[PET-OMat-S (machine-learned potential)] VN (vanadium mononitride) (P6_3mc), (11-20) surface plane, thickness t = 4.5 Å: surface energy σ = 1.2 J m-2
[PBEsol] RuCuAl4 (1 0 0) (I422), thickness t = 11.9 Å: workfunction = 4.2 eV
[PBEsol] YNi2Rh3 (Cmmm) (remark: doubtful: the cell and its end members may not have kept one structure): energy of mixing ΔE_mix (reference states: YNi5 and YRh5, both in space group P6/mmm) = 4.254 meV atom⁻¹
[PBE] γ-TiAl (P4/mmm): DOS near E_F (about ±0.2 eV) = 0.906 states/eV per atom, average Fermi velocity = 3.695 10⁵ m/s
[PBEsol] B20 cobalt monosilicide (P2_13), neutral vacant Si site, 32-atom simulation cell, Si-rich chemical potentials: formation energy = 3.0 eV
[HSE06] SiGe3H, sheet, with F for the outermost H: theoretical E_g = 0.9 eV
[LDA] Zn3S2Se (11-20) (R3m), thickness t = 3.9 Å: electron affinity = 2.8 eV
[PBE] monoclinic HfO2 (P21/c), (010) surface, 10.3 Å film: ionisation energy = 3.4 eV